Task: estimate the r2SCAN+U result for BiCu3O4 [#223].
Answer: formation energy per atom -0.82 eV/atom